According to optB88-vdW//rev-vdW-DF2, splitting of Zn(C$_{2}$H$_{5}$)Cl* into co-products ZnCl* and C$_{2}$H$_{5}$* on the (110) face of molybdenum (remark: the same calculation in rev-vdW-DF2 missed its lab check; only an estimate, as no saddle converged; a reactant or product has no intact minimum) has an energy of the activated complex relative to the reactant in the gas phase of -0.40 eV.
At the optB88-vdW//rev-vdW-DF2 level, the reaction Al(CH3)2Cl* → Al(CH3)2* + Cl* on Al-terminated θ-CuAl2(001) precovered with 2.2 acac per nm² (1.83 nm² cell, acac: acetylacetonate) (remark: the same calculation in rev-vdW-DF2 missed its lab check on clean surfaces' barriers; the layer has a lower arrangement that the search missed; the saddle has no imaginary mode on a rigid slab; the surface itself rearranges; any barrier to entering the layer is left out) shows an energy of the activated complex relative to the reactant in the gas phase of -0.98 eV.
At the RPBE//rev-vdW-DF2 level, the reaction Si2H6* → 2 SiH3* on Ru(0001) precovered with 11.8 Si per nm² (1.02 nm² cell) (remark: the layer has a lower arrangement that the search missed; a lower path, on which other bonds change too, may exist) shows an energy of the activated complex relative to the reactant in the gas phase of 1.15 eV.
According to RPBE//rev-vdW-DF2, the reaction Rh(acac)(cod)* → Rh(cod)* + acac* on Rh(111) precovered with 1.3 acac per nm² (1.57 nm² cell, acac: acetylacetonate, cod: 1,5-cyclooctadiene) has an energy of the activated complex relative to the reactant in the gas phase of 1.49 eV.
According to RPBE//rev-vdW-DF2, the reaction SiH3Br* → SiH3* + Br* on Si-terminated tetragonal MoSi2(112) has an energy of the activated complex relative to the reactant in the gas phase of 0.53 eV.